{"compound": "LaTa2N4", "space_group": "Pnma", "method": "r²SCAN", "formation energy from the elements [eV atom⁻¹]": -1.4}
{"compound": "Ca2AsI", "space_group": "R-3m", "method": "HSE", "formation energy from the elements [eV atom⁻¹]": -1.6}
{"compound": "V7MnCa12O32", "space_group": "P1, no. 1", "method": "r²SCAN", "formation energy from the elements [eV atom⁻¹]": -3.0}
{"compound": "ordered HgTe0.5S0.5", "space_group": "I-42d, no. 122", "system": "neutral Hg vacancy, Hg-rich limit", "method": "r2SCAN+rVV10", "E_form [eV]": 1.2}